Simulation summary

Q: What does HSE06 give for C₁₉H₁₁N₃ in P-1, triclinic?
A: The calculated minimum direct energy gap is 2.51 eV and the calculated band gap in the presence of spin-orbit coupling is 2.47 eV.

Task: estimate the r2SCAN result for HfAuZn₂ in Cmcm, orthorhombic.
Answer: Hf 5d PDOS at EF (states/eV/Hf atom) 1.51, Au 5d PDOS at EF (states/eV/Au atom) 0.11 and Zn 3d PDOS at EF (states/eV/Zn atom) 0.018

Task: estimate the r2SCAN+U result for Li₂BaNpF₈ in C2, monoclinic.
Answer: magnetic polarization J 0.21 T

Q: What does r2SCAN give for BaPdO2 in Cmcm?
A: The second-order elastic constant C11 is 79.3 GPa, the second-order elastic constant C12 is 60.4 GPa, the second-order elastic constant C13 is 49.5 GPa, the second-order elastic constant C22 is 139 GPa, the second-order elastic constant C23 is 66.9 GPa and the second-order elastic constant C33 is 187 GPa.

Q: What does r2SCAN give for Nb₄GaB in P4/mcc, tetragonal?
A: The main component Vzz of the EFG tensor at Nb is 4.30 ×10²¹ V/m², the η of the EFG at Nb is 0.63, the Nb quadrupolar coupling magnitude is 33.2 MHz, the highest Nb NQR frequency is 5.36 MHz, the main component Vzz of the EFG tensor at Ga is 5.80 ×10²¹ V/m² and the η of the EFG at Ga is 0.00.

Task: estimate the r2SCAN result for TaNi₁₅Cu₄ in P4/mmm, tetragonal.
Answer: total spin mag. moment incl. SO coupling 6.47 μB per formula unit

Task: estimate the r2SCAN result for L12 NbCo₃ in Pm-3m, cubic.
Answer: ΔEf 0.00 eV/atom
Experimentally, NbCo3 (phase not stated) has a formation enthalpy of -14.1 kcal/mol (298 K).

Task: estimate the r2SCAN result for LaIr2SnSb in P4/nmm.
Answer: CIE 1976 lightness 71, redness (a*) -2, b* 0.00 and C*ab 2

Task: estimate the r2SCAN result for Nb₃V₂B₆ in Cmmm, orthorhombic.
Answer: Nb 4d PDOS per atom integrated over occupied states 4.1, EF-referenced center of mass of the occupied Nb 4d partial DOS -3.72 eV, V 3d PDOS per atom integrated over occupied states 3.8, EF-referenced center of mass of the occupied V 3d partial DOS -2.36 eV, B 2p PDOS per atom integrated over occupied states 2.5 and EF-referenced center of mass of the occupied B 2p partial DOS -5.00 eV

Task: estimate the r2SCAN result for Mg5Rh6P in Immm.
Answer: bandwidth of hyperbolic dispersion 0.00 eV and mean ε2 over 800–2500 nm (interband only, no Drude term) 28

Q: What does r2SCAN give for Rb₂GeTe₃O₁₂ in R-3m, rhombohedral?
A: The mean net atomic charge of Rb from Bader analysis is 0.91 e, the mean net atomic charge of Ge from Bader analysis is 2.63 e, the mean net atomic charge of Te from Bader analysis is 3.51 e and the mean net atomic charge of O from Bader analysis is -1.25 e.

Task: estimate the r2SCAN result for Sc₂Ge in P4/nmm, tetragonal (remark: metallic, and in good metals electrons carry most of the heat).
Answer: electronic part of the thermal conductivity at room temperature derived from the electrical resistivity via the W–F law 12 W/mK, bulk modulus divided by modulus of rigidity 1.39, compressional wave velocity 6.12 km s⁻¹, sound velocity vT (shear mode) 3.71 km s⁻¹, average sound velocity 4.10 km s⁻¹, Debye temperature 445 K and minimum lattice contribution to the thermal conductivity 1.0 W/mK

Task: estimate the r2SCAN+rVV10 result for La₆RhSb₂ in P-62m, hexagonal.
Answer: Fermi-level DOS including spin-orbit effects 0.90 per eV per atom

Q: What does r2SCAN give for TiIrPd in Cmcm?
A: The dNN(Ti–Pd) is 2.64 Å and the dNN(Ti–Ir) is 2.69 Å.

Task: estimate the r2SCAN result for La3PtGa3 in C2/m.
Answer: elastic shear modulus 15.2 GPa, Young's modulus 42.1 GPa, Poisson ratio (ν) 0.38, theoretical density 7.65 g/cc, K 59.6 GPa and universal anisotropy factor AU 2.5

Q: What does r2SCAN give for 6H-perovskite Ba₃ZnIr₂O₉?
A: The bulk modulus divided by modulus of rigidity is 2.55, the compressional wave velocity is 4.82 km s⁻¹, the sound velocity vT (shear mode) is 2.45 km s⁻¹, the average sound velocity is 2.74 km s⁻¹, the Debye temperature is 342 K and the minimum lattice contribution to the thermal conductivity is 0.95 W/mK.

Task: estimate the HSE06 result for CrSeS in P-3m1, trigonal.
Answer: calculated minimum direct energy gap 0.76 eV

Q: What does r2SCAN give for EuCu₆P₂ in P4/mmm, tetragonal?
A: The reflectance at a wavelength of 450 nm is 38 %, the reflectance at a wavelength of 550 nm is 49 %, the reflectance at a wavelength of 633 nm is 51 % and the reflectance at a wavelength of 650 nm is 52 %.

Q: What does r2SCAN give for Ba2Cu3Au in Fmmm?
A: The unscreened intraband plasma energy is 3.74 eV, the minimum unscreened plasma energy over polarizations is 3.36 eV, the lowest plasmon energy is 6.79 eV, the localised surface plasmon Q factor (−ε1/ε2) for 633 nm light is 0.31, the solar absorptivity of the opaque material is 46 % and the visible light transmittance of a 10 nm film is 38 %.

Task: estimate the r2SCAN result for HfRhIrSn in I-4m2, tetragonal.
Answer: ΔEf -0.78 eV/atom

Q: What does r2SCAN give for BaCu4SnP2 in P4/mmm?
A: The Fermi-level DOS including spin-orbit effects is 0.36 per eV per atom.

Task: estimate the r2SCAN result for WMo3 in Cm.
Answer: mean net atomic charge of W from Bader analysis -0.15 e and mean net atomic charge of Mo from Bader analysis 0.05 e

Task: estimate the HSE06 result for Rb₂CeAc₂O₆ in C2/m, monoclinic.
Answer: calculated band gap 4.19 eV

Q: What does r2SCAN give for Ca₂PdSi₂ in P4/mbm, tetragonal?
A: The Pd quadrupolar coupling magnitude is 63.7 MHz, the highest Pd NQR frequency is 19.1 MHz, the main component Vzz of the EFG tensor at Si is -4.53 ×10²¹ V/m² and the η of the EFG at Si is 0.34.

Task: estimate the r2SCAN+rVV10 result for Li₂ZrBr₆ in P-31m, trigonal.
Answer: Zr 4d PDOS per atom integrated over occupied states 2.5, Br 4p PDOS per atom integrated over occupied states 5.4 and VBM-referenced center of mass of the occupied Br 4p partial DOS -1.50 eV

Task: estimate the HSE06 result for Mn₃OF₅ in C2/m, monoclinic.
Answer: maximum magnitude of the atomic-sphere moment μ(Mn) 4.23 Bohr magnetons

Task: estimate the r2SCAN+rVV10 shifted to the HSE06 gap result for Nd(NO₃)₃·6H₂O in P-1, triclinic.
Answer: refractive index at 589 nm in a direction 36° from the b axis 1.54, refractive index at 589 nm at 7° to the c axis 1.57 and refractive index at 589 nm for light polarized at 54° to a 1.66

Task: estimate the r2SCAN + SOC result for LiLaGeO₄ in Pbcn, orthorhombic.
Answer: r2SCAN gap with SOC 5.13 eV

Q: What does r2SCAN give for Sr₂AgAu₇ in P-4m2, tetragonal?
A: The Im ε_inter at ħω = 3 eV is 7.4 and the Im ε_inter at ħω = 5 eV is 5.9.

Q: What does r2SCAN+U give for KV2O4(SeO3) in Pnma?
A: The O 2p PDOS per atom integrated over occupied states is 4.8 and the VBM-referenced center of mass of the occupied O 2p partial DOS is -3.63 eV.

Task: estimate the r2SCAN result for Sr2BiSbO6 in C2/m.
Answer: second-order elastic constant C46 -16.6 GPa

Q: What does r2SCAN give for NaScSi₂O₆ in C2/c, monoclinic?
A: The second-order elastic constant C11 is 183 GPa, the second-order elastic constant C12 is 82.3 GPa, the second-order elastic constant C13 is 50.4 GPa, the second-order elastic constant C22 is 176 GPa, the second-order elastic constant C23 is 65.9 GPa and the second-order elastic constant C33 is 271 GPa.